{"compound": "β-Ga2O3", "space_group": "C2/m", "system": "interstitial C, charge +4, no free-carrier scattering, 1e20 defects/cm³, averaged over directions", "method": "r²SCAN + T-matrix and Boltzmann transport", "remark": "this method missed its lab check on dopants that give free carriers; the defect's scattering is probably a little low", "LTC at 300 K with the defect modelled as massless and altering only the interatomic force constants [W/mK]": 9.50}